With r2SCAN+rVV10, we obtain for Sr₃Mg₂CoO₆ (C2) a net magnetic moment of 0.25 μB per atom.

With PBEsol, we obtain for HfCo₂Au (P4/mmm) a net magnetic moment of 0.22 μB per atom.

Calculations on VPd₇ (Fm3̄m) with HISS yield a net magnetic moment of 0.17 μB per atom.

Calculations on VInSbF₆ (P3) with LDA+U yield a net magnetic moment of 0.33 μB per atom.